Task: estimate the M08-SO result for SrAg2S2 [I41/amd] (+2% uniaxial strain along [110]).
Answer: calculated band gap 4.77 eV

Q: What does r²SCAN give for Zn$_2$Au$_2$YMg [#164] (remark: doubtful)?
A: The e-ph resistivity at 300 K (I ∥ c) is 24.47 uOhm cm.

Task: estimate the r2SCAN-L result for Y4RuZn3 [P4/mmm] (on the lattice of Y4RuCu3).
Answer: density of states N(E) averaged over approximately E$_F$ ± 0.2 eV 0.812 states/eV per atom

Task: estimate the LDA result for Hg$_2$SiTe$_4$ [#121].
Answer: elastic Debye temperature θ$_D$ 147.0 K

Q: What does DD-RSH-CAM give for AlIn$_3$P$_3$As [#38]?
A: The calculated band gap is 1.71 eV.

Q: What does MACE-MPA-0 (machine-learned potential) give for Ga$_3$In$_2$N$_3$Sb$_2$ [#160]?
A: The frequency of the lowest Γ-point optical mode (negative values denote imaginary frequencies) is 15.05 cm⁻¹.

Task: estimate the r2SCAN+D3(BJ)+SOC result for Ag$_5$Sr [#216] (at 2 GPa) (remark: doubtful).
Answer: density of states N(E) averaged over approximately E$_F$ ± 0.2 eV 0.489 states/eV per atom

Q: What does PET-OMAD-S (machine-learned potential) give for CuAuRb$_2$Te$_2$ [#12]?
A: The heat of formation is -0.55 eV atom⁻¹.

Q: What does vdW-DF give for rock-salt yttrium mononitride (+1% biaxial strain in the (001) plane) (remark: without LO-TO splitting)?
A: The ω$_{max}$(Γ) is 207 cm⁻¹.

Q: What does PET-OMAD-S (machine-learned potential) give for Hg4SeTe3 [I-42m]?
A: The frequency of the lowest Γ-point optical mode (negative values denote imaginary frequencies) is 13.67 cm⁻¹.

Q: What does HSEsol give for rubidium hexafluoroiridate(V) [#166]?
A: The atomic volume is 16.5 A^3/atom.

Task: estimate the PBEsol result for AcRbSe$_2$ [#194] (on the lattice of RbAcTe2) (remark: without LO-TO splitting).
Answer: ω$_{max}$(Γ) 142 cm⁻¹